r2SCAN predicts that the B6Nb5Ni2Tc (11-4) surface [Cm, #8] (spin polarization neglected) has a specific surface energy of 2.97 J/m^2. r2SCAN predicts that the (211) surface of Ca2OCl2 [Ibam] has a specific surface energy of 0.49 J/m^2. r2SCAN predicts that the Co16Lu5Zr3 (10-10) surface [P3m1, #156] has a specific surface energy of 1.98 J/m^2. r²SCAN+U gives the AlB2CrO6 (10-14) surface [R-3, #148] a specific surface energy of 1.13 J/m^2.